Computed values

| formula | symmetry | case | functional | volume [Å³ per atom] |
|---|---|---|---|---|
| AlGa₃P₂As₂ | P3m1 | pressure: 4 GPa | HSE | 20.7 |
| ordered Mg₀.₂₅Cd₀.₇₅Te | P3m1 | - | r2SCAN+D3(BJ)-ATM | 34.4 |
| Au₂GeSe₂Te | Imm2 | - | GAM | 30.0 |
| Al₇P₄As₂Sb | R3m | - | r²SCAN | 22.4 |